Computed values

formula  case  functional  remark  trap energy ET − EV for the +4/+3 transition, with respect to the Al0.25Ga0.75N valence band [eV]  (+4/+3) charge transition level below the CBM of Al0.25Ga0.75N [eV]  thermodynamic transition level ε(+4/+3) relative to the valence band maximum of amorphous Si3N4 [eV]  (+4/+3) charge transition level below the CBM of amorphous Si3N4 [eV]  trap energy ET − EV for the +3/+1 transition, with respect to the Al0.25Ga0.75N valence band [eV]  (+3/+1) charge transition level below the CBM of Al0.25Ga0.75N [eV]
Ga vacancy near the interface of Si3N4 on the polar faces of Al0.25Ga0.75N  3.9 Å into the Al0.25Ga0.75N from interface 2, the N face, (000-1), of Al0.25Ga0.75N against Si3N4, at a site bonded to 4 N  HSE06  one site in one model; the defect moves or rebonds away from this site; this method missed its lab check  0.28  3.44  -0.15  4.60  1.02  2.71